Nb2MnRh3 (#65) by r²SCAN -> elastic modulus c11 253 GPa, elastic modulus c12 157 GPa, elastic modulus c13 179 GPa, elastic modulus c22 275 GPa, elastic modulus c23 178 GPa, elastic modulus c33 358 GPa
CuTaO3 (#12) by r²SCAN -> elastic modulus c11 124 GPa, elastic modulus c12 47.4 GPa, elastic modulus c13 58.1 GPa, elastic modulus c22 110 GPa, elastic modulus c23 42.4 GPa, elastic modulus c33 194 GPa
SrGe3S4 (#6) by r²SCAN -> elastic modulus c11 56.6 GPa, elastic modulus c12 37.5 GPa, elastic modulus c13 19.8 GPa, elastic modulus c22 85.7 GPa, elastic modulus c23 17.0 GPa, elastic modulus c33 76.9 GPa
Ce2SiO4Te (Pbcm) by r2SCAN+U -> elastic modulus c11 212 GPa, elastic modulus c12 88.7 GPa, elastic modulus c13 66.1 GPa, elastic modulus c22 160 GPa, elastic modulus c23 70.8 GPa, elastic modulus c33 176 GPa
MgGaF5 (#20) by r²SCAN -> elastic modulus c44 58.5 GPa, elastic modulus c55 71.5 GPa, elastic modulus c66 39.7 GPa
InGaSeS (#164) by r2SCAN+rVV10 -> elastic modulus c11 91.0 GPa, elastic modulus c12 27.8 GPa, elastic modulus c13 11.5 GPa, elastic modulus c33 36.0 GPa, elastic modulus c44 9.6 GPa, elastic modulus c14 0.2 GPa
MgCr2O2(PO4)2 (#1) by r2SCAN+U -> elastic modulus c45 22.3 GPa, elastic modulus c46 13.5 GPa, elastic modulus c56 14.3 GPa
CrCoIr6 (P4/mmm) by r²SCAN -> elastic modulus c11 595 GPa, elastic modulus c12 119 GPa, elastic modulus c13 216 GPa, elastic modulus c33 508 GPa, elastic modulus c44 245 GPa, elastic modulus c66 143 GPa
ErPd2Sn (#225) by r²SCAN -> elastic modulus c11 155 GPa, elastic modulus c12 109 GPa, elastic modulus c44 33.5 GPa
CaLa2RuC4 (#12) by r²SCAN -> elastic modulus c46 10.2 GPa
potassium neodymium tetraphosphate (#4) by r²SCAN -> elastic modulus c46 -3.2 GPa
MgMn3TiO8 (#12) by r2SCAN+U -> elastic modulus c11 294 GPa, elastic modulus c12 66.8 GPa, elastic modulus c13 43.4 GPa, elastic modulus c22 299 GPa, elastic modulus c23 38.1 GPa, elastic modulus c33 125 GPa
Sr2CaPt (#63) by r2SCAN+rVV10 -> elastic modulus c44 8.7 GPa, elastic modulus c55 16.6 GPa, elastic modulus c66 13.3 GPa
La2MgMoO6 (P-1) by r2SCAN+U -> elastic modulus c45 9.1 GPa, elastic modulus c46 -3.3 GPa, elastic modulus c56 6.7 GPa
GdPdTl (#189) by r²SCAN -> elastic modulus c11 131 GPa, elastic modulus c12 73.9 GPa, elastic modulus c13 75.7 GPa, elastic modulus c33 100 GPa, elastic modulus c44 43.6 GPa
AgRhF6 (#2) by r²SCAN -> elastic modulus c11 55.8 GPa, elastic modulus c12 15.2 GPa, elastic modulus c13 28.6 GPa, elastic modulus c22 39.3 GPa, elastic modulus c23 22.2 GPa, elastic modulus c33 58.5 GPa
Sr6Ru3O14 (#143) by r²SCAN -> elastic modulus c11 100 GPa, elastic modulus c12 34.3 GPa, elastic modulus c13 47.6 GPa, elastic modulus c33 53.8 GPa, elastic modulus c44 32.0 GPa, elastic modulus c14 3.6 GPa
Sc3BO6 (#36) by r²SCAN -> elastic modulus c44 72.7 GPa, elastic modulus c55 79.8 GPa, elastic modulus c66 50.4 GPa
Y7FeCl12 (R-3) by r2SCAN+rVV10 -> elastic modulus c15 -1.6 GPa
BaMg3Si2 (#12) by r²SCAN -> elastic modulus c44 44.6 GPa, elastic modulus c55 30.9 GPa, elastic modulus c66 33.7 GPa, elastic modulus c15 -0.9 GPa, elastic modulus c25 -5.4 GPa, elastic modulus c35 -1.9 GPa
HfZrZn17 (#160) by r²SCAN -> elastic modulus c11 204 GPa, elastic modulus c12 71.5 GPa, elastic modulus c13 60.8 GPa, elastic modulus c33 212 GPa, elastic modulus c44 69.1 GPa, elastic modulus c14 -1.2 GPa
gamma-Bi2MoO6 by r²SCAN -> elastic modulus c44 54.4 GPa, elastic modulus c55 33.9 GPa, elastic modulus c66 66.6 GPa
La2Ti4O11 (#15) by r²SCAN -> elastic modulus c11 158 GPa, elastic modulus c12 110 GPa, elastic modulus c13 113 GPa, elastic modulus c22 278 GPa, elastic modulus c23 106 GPa, elastic modulus c33 240 GPa
Bi2O2(SO3) (#1) by r²SCAN -> elastic modulus c24 -1.9 GPa, elastic modulus c25 -8.5 GPa, elastic modulus c26 4.7 GPa, elastic modulus c34 10.5 GPa, elastic modulus c35 -10.7 GPa, elastic modulus c36 1.4 GPa
Li2Mn3GaO8 (#12) by r2SCAN+U -> elastic modulus c44 55.6 GPa, elastic modulus c55 62.6 GPa, elastic modulus c66 83.6 GPa, elastic modulus c15 -15.0 GPa, elastic modulus c25 14.4 GPa, elastic modulus c35 -3.9 GPa
C12H12CuN12 (#15) by r2SCAN+rVV10 -> elastic modulus c11 37.7 GPa, elastic modulus c12 14.3 GPa, elastic modulus c13 16.2 GPa, elastic modulus c22 19.8 GPa, elastic modulus c23 11.5 GPa, elastic modulus c33 29.7 GPa
MgB3O3(OH)5·5H2O (P-1) by r2SCAN+rVV10 -> elastic modulus c24 1.1 GPa, elastic modulus c25 -4.3 GPa, elastic modulus c26 -1.7 GPa, elastic modulus c34 7.1 GPa, elastic modulus c35 -1.8 GPa, elastic modulus c36 0.6 GPa
Na4SiO4 (P-1) by r²SCAN -> elastic modulus c24 9.3 GPa, elastic modulus c25 5.4 GPa, elastic modulus c26 3.8 GPa, elastic modulus c34 -11.8 GPa, elastic modulus c35 -1.1 GPa, elastic modulus c36 4.3 GPa
Cu4TeSe2S (#82) by r²SCAN -> elastic modulus c16 0.5 GPa
Sr6Cu(CN2)2N3 (P21/c) by r²SCAN -> elastic modulus c46 -5.5 GPa
Ge2Sb2Se5 (#164) by r2SCAN+rVV10 -> elastic modulus c11 85.3 GPa, elastic modulus c12 27.7 GPa, elastic modulus c13 20.0 GPa, elastic modulus c33 31.7 GPa, elastic modulus c44 23.2 GPa, elastic modulus c14 -12.2 GPa
C10H10Br2N2O3 (#2) by r2SCAN+rVV10 -> elastic modulus c11 27.0 GPa, elastic modulus c12 10.0 GPa, elastic modulus c13 12.4 GPa, elastic modulus c22 13.9 GPa, elastic modulus c23 8.6 GPa, elastic modulus c33 18.5 GPa